{"formula": "substitutional Ni on Al sites at the RuAl(110)/TiN(111) interface (Ti-terminated TiN)", "case": "substituting on the most compressed Al site, one solute atom per 1.64 nm², matched at 13:21 surface cells, rotated by 11.3°, TiN strained by 1.7% and -1.2%", "xc": "r2SCAN", "remark": "not checked against measurements; an idealized interface, with no sites tried inside the TiN", "ΔE_seg from a substitutional site in bulk RuAl (negative = attractive) [eV]": -0.05}
{"formula": "hexagonal gallium nitride", "case": "complex formed by a F-on-N substitution and an In-on-Ga substitution, charge +1, spin 1/2, about Cs symmetry, nucleus: Ga with 4 N at 1.93 to 1.97 Å, 5.52 Å from the atom with the most spin, mean of 2 alike", "xc": "HSE06", "remark": "this charge is never the stable one", "⁶⁹Ga nuclear quadrupole coupling eQV_zz/h [MHz]": 8.59, "asymmetry of the EFG tensor": 0.79, "N↑ − N↓ in the atom's Voronoi cell [electrons]": 0.003, "s contribution to the site's PAW-sphere spin magnetisation [electrons]": 0.001, "l = 1 component of the spin population in the atom's PAW sphere [electrons]": 0.001}
{"formula": "Al3Pt2", "sg": "P-3m1", "case": "freestanding NW (wire axis ∥ [2-1-10], D = 0.76 nm), 12 atoms per repeat, as Al7Pt5", "xc": "PBEsol on rescaled r2SCAN geometries", "density of states at the Fermi level [states/(eV atom)]": 0.440}
{"formula": "hydroxylated monoclinic ZrO2(001) slab carrying 7.5 bridging OH groups per square nanometer", "case": "gain peak (mostly the antisymmetric deformation of CH3 bonded to Si) in the infrared difference spectrum (after less before, reacting groups only, field normal to the surface, 20 cm-1 line width) of the step O-H* + SiMe3(NMe2) → O-SiMe3* + HNMe2, 1.1 nm² cell", "xc": "r2SCAN+rVV10", "remark": "not checked against measurements; the product may have lower forms", "increase in IIR per cell, reported as one line of the same peak amplitude [km/mol]": 6.2}
{"formula": "amorphous Ga-Zn oxide (Ga:Zn = 1:2)", "case": "O atom (bonded to 1 Ga and 3 Zn; 3.26 Å from the defect) at an O vacancy (charge 0; the missing O was bonded to 4 Zn; nearest metals Zn at 1.5 Å, Zn at 1.6 Å, Zn at 1.9 Å, Zn at 2.2 Å and Zn at 3.1 Å)", "xc": "HSE06 on r2SCAN geometries", "remark": "such values missed their lab check; a learned potential made the glass", "¹⁷O C_Q [MHz]": 3.36}
{"formula": "LuAl2", "sg": "Fd-3m", "case": "complex formed by interstitial N and an Al-site vacancy", "xc": "r2SCAN", "relaxation volume in a 192-site supercell [Å^3]": 5.7, "nearest defect atom–Al distance [angstrom]": 1.86, "N–vacancy-centre distance [angstrom]": 2.96}
{"formula": "Co atom inserted into amorphous Ge2As3Se5", "case": "charge +3, Fermi level at mid-gap, mean over cells' lowest sites", "xc": "DD-PBE0 on r2SCAN geometries", "remark": "not checked against measurements; a learned potential made the glass; the guest binds to a flaw of the glass in some cells; charge or spin leaves the guest in some cells", "solution energy referenced to the isolated Co atom [eV]": -2.10}
{"formula": "HfO2(001) (monoclinic, fluorinated, bridging F: 7.6 nm⁻²)", "case": "surface Hf atom (bonded to 4 O and 2 F, and to F of the adsorbate; 1.0 Å below the adsorbate-free surface's top heavy atom) beside intact adsorbed ClF3, coverage 0.95 per nm²", "xc": "r2SCAN ΔSCF on r2SCAN+rVV10 geometries", "remark": "its lab check passed, but had no case like this; one of several forms of this termination; the surface is metastable, as it has a lower form; at best metastable, as a reacted form is lower; less sure for a transition metal in a compound", "EB(Hf 4f7/2) − EB(substrate Hf 4f7/2) [eV]": 0.22, "initial-state part of BE(Hf 4f7/2) − BE(substrate Hf 4f7/2) [eV]": -0.09, "final-state contribution to the Hf 4f7/2 core-level shift relative to the substrate peak [eV]": 0.31}
{"formula": "excess fluorine atom in a-Ti47N33O20", "case": "in one cell, at the highest saddle of the easiest endless path, with nearby atoms Ti 2.01, Ti 2.16, O 2.28, Ti 2.42, Ti 2.47 Å away, without zero-point energy", "xc": "r2SCAN", "remark": "not checked against measurements; the glass itself settled at a saddle, which makes this unsure; a cell of the glass isn't fully settled; the settled glass's own saddles weren't calculated, which makes the barrier unsure; for H in metallic glasses such barriers are mostly above the measured ones; a learned potential made the glass", "permeability activation energy EΦ per atom referenced to F2(g) [eV]": -2.58}
{"formula": "reaction Ni(tmeda)Cl2* → NiCl2* + tmeda* on Al/Ni-terminated NiAl(110) precovered with 11.0 H per nm²", "case": "1.64 nm² cell, tmeda: tetramethylethylenediamine", "xc": "harmonic transition-state theory on optB88-vdW//rev-vdW-DF2", "remark": "the same calculation in rev-vdW-DF2 missed its lab check on clean surfaces' barriers; only an estimate, as no saddle converged; may be too fast, as any rise to the separated fragments isn't counted", "lg(k_fwd/s⁻¹) at 200 °C": 5.8, "lg(k_fwd/s⁻¹) at 300 °C": 7.1, "lg(k_fwd/s⁻¹) at 400 °C": 7.9}
{"formula": "[Zr(C3H4O3)(H2O)6]²⁺ complex in water", "case": "square antiprismatic, singlet, ligand bound by 1 alcohol O and 1 carboxyl O; ligand, in any protonation state: L-lactate", "xc": "ωB97M-V/SMD//B3LYP-D4 with 12 explicit outer waters", "combined IAO charge of all outer-sphere H2O molecules [e]": 0.65}
{"formula": "MgF2(110) surface", "case": "ligand transfer F* + B(CH3)3 → CH3* + BF(CH3)2, which hands CH3 to a top Mg atom (originally bonded to 5 F), 1.58 nm² cell", "xc": "r2SCAN+rVV10", "remark": "not checked against measurements; the product has a lower form", "overall reaction energy, separated reactants to separated products [eV]": 2.40, "desorption energy of the volatile product [eV]": 1.19}
{"formula": "clean rhodium (111) surface", "case": "ordered monolayer of the sulfonic acid C6H6O3S (R-SO3H → RSO3* + ½ H2, R = phenyl), 3.22 molecules per nm², 1 per cell", "xc": "optB88-vdW on rev-vdW-DF2 geometries", "remark": "not checked against measurements", "energy of reaction per attached molecule starting from the unfunctionalised substrate and the gas (negative if downhill) [eV]": -1.54}
{"formula": "HCl-treated amorphous Al2O3 (bare before treatment, 14.4 HCl/nm² adsorbed)", "case": "1.11 nm² cell", "xc": "r2SCAN+rVV10", "remark": "a rebuilt layer, which a real surface needn't reach; one patch of a glass that a learned potential made", "mean Bader charge on the unmodified surface, lifted Al bonded to 3 added Cl [e]": 2.57, "mean Bader charge after the modification, lifted surface Al bonded to 3 Cl of the added atoms [e]": 2.52, "average pre-modification Al–O bond distance over the unbroken backbonds of lifted surface Al coordinated to 3 added Cl [angstrom]": 1.747, "mean interatomic distance r(Al–O) in the modified structure for intact back bonds of outward-displaced surface Al coordinated by 3 added Cl [angstrom]": 1.872}
{"formula": "α-cristobalite SiO2(101), 2.4 nm⁻² OSiMe3 + 2.4 nm⁻² OH", "case": "one impact of a neutral 25 eV Ar atom, incident along the normal, aimed at a point 0.1 Å from the highest Si atom, on a line that passes 0.87 Å from H 2.2 Å above the top and 1.28 Å from C 1.2 Å above the top, slab at 0 K, depths below the host's highest atom, negative above it", "xc": "r2SCAN molecular dynamics", "remark": "the total energy wasn't well conserved; one trajectory, not a mean", "projectile KE after 40.6 fs [eV]": 3.82, "projectile KE after 46.2 fs [eV]": 0.88, "projectile KE after 96.6 fs [eV]": 1.50, "projectile KE after 142.1 fs [eV]": 1.50, "projectile KE after 164.7 fs [eV]": 1.50, "projectile KE after 210.4 fs [eV]": 1.53}
{"formula": "bcc Mo Σ5 (210)[001] symmetrical tilt grain boundary with La impurity", "case": "one solute atom per 0.89 nm²", "xc": "RPBE", "remark": "only its sign in r2SCAN was checked against measurements", "Rice-Wang change in work of separation per solute atom, solute left in its as-cleaved position (negative if embrittling) [eV]": -1.79}
{"formula": "Co (cobalt)", "sg": "Fm-3m", "case": "one sulfur atom captured by a single vacancy, ferromagnetic, S next to 12 Co", "xc": "RPBE", "remark": "rough, from a coarse k-mesh", "trace of the relaxation volume tensor [Å^3]": 1.0}
{"formula": "solid Cr(C10H14O)(CO)3 (C10H14O has SMILES CCOCCc1ccccc1)", "case": "molecular crystal, space group P21/c, 4 formula units per primitive cell", "xc": "r2SCAN+rVV10//rev-vdW-DF2", "remark": "the same calculation in rev-vdW-DF2 missed its lab check on differences between like compounds", "vibrationless sublimation energy Δ_subE at 0 K [kJ mol⁻¹]": 135.4, "latent heat of sublimation at 298 K [kJ mol⁻¹]": 129.8}
{"formula": "a single Zn adatom on Nb(110)", "xc": "PBEsol", "remark": "the same calculation in r2SCAN+rVV10 missed its lab check on metal adatoms", "ΔE_ads from the free atom (negative = exothermic) [eV]": -1.613}
{"formula": "the gas-phase reaction Zn(C2H5)2 → Zn(C2H5) + C2H5", "xc": "a collision-limit estimate on CCSD(T)//PBE0-D3(BJ) with Lindemann falloff", "remark": "not checked against measurements", "log₁₀ kub (s⁻¹), upper bound at T = 300 °C and p(N2) = 100 Pa": -7.0}
{"formula": "diamond cubic silicon", "sg": "Fd-3m", "case": "complex formed by substitutional Te and interstitial F, charge 0, spin 1/2, about C3v symmetry, nucleus: Si with 1 F at 1.72 Å, 3 Si at 2.36 Å and 1 Te at 2.90 Å, 4.5 Å from the atom with the most spin", "xc": "r2SCAN on HSE06 geometries", "remark": "the cell is far too small for this state; sensitive to the k-mesh; rough, as it's sensitive to the k-mesh; the isotropic part lacks core polarization", "²⁹Si isotropic hyperfine coupling constant [MHz]": -32.2, "anisotropic HF interaction constant b for ²⁹Si (defined by A∥ = a + 2b) [MHz]": 0.11}
{"formula": "zinc blende gallium arsenide", "sg": "F-43m", "case": "complex formed by an O-on-As substitution and a Si-on-Ga substitution, charge -1, spin 1/2, about Cs symmetry, nucleus: O with 1 Si at 1.60 Å and 1 Ga at 1.95 Å, part of the defect, 2.95 Å from the atom with the most spin", "xc": "PBEsol on HSE06 geometries", "remark": "this charge is never the stable one; not a gapped ground state in this method; rough, as it's sensitive to the k-mesh", "isotropic ¹⁷O hyperfine constant A_iso [MHz]": -1.47, "¹⁷O anisotropic HFCC A_aniso (A∥ = A_iso + 2A_aniso) [MHz]": -1.50}
{"formula": "a-InGaZnO4 (low density, 5.24 g/cc)", "case": "Ga atom (neighbours O at 1.83, 1.84 and 1.85 Å; H at 1.52 Å; nearest metal Ga at 2.97 Å; 1.52 Å from the defect) at an O vacancy with one H 3.1 Å away (charge -1; as H on metal; the missing O was bonded to 1 In, 2 Ga and 1 Zn; the metals nearest to the vacant site are Zn at 1.6 Å, In at 2.0 Å, Ga at 2.3 Å, In at 3.2 Å and Ga at 3.4 Å)", "xc": "r2SCAN", "remark": "such values missed their lab check; a learned potential made the glass; it may ionize in a larger cell; metals trap two of the electrons, and in HSE06 such forms are almost never as stable as charge +1", "nuclear quadrupole coupling constant C_Q of ⁷¹Ga [MHz]": -21.6, "asymmetry ηQ of the quadrupole coupling tensor": 0.56}
{"formula": "diamond (carbon)", "case": "substitutional Li, charge -1, spin 1, about Cs symmetry, nucleus: C with 4 C at 1.53 to 1.55 Å, 2.38 Å from the atom with the most spin, mean of 4 alike", "xc": "HSE06", "isotropic HFCC for ¹³C [MHz]": 14.1, "dipolar ¹³C hyperfine coupling constant T (A∥ = a_iso + 2T) [MHz]": 2.40, "N↑ − N↓ in the atom's Voronoi cell [electrons]": 0.035, "s contribution to the site's PAW-sphere spin magnetisation [electrons]": 0.004, "l = 1 component of the spin population in the atom's PAW sphere [electrons]": 0.023}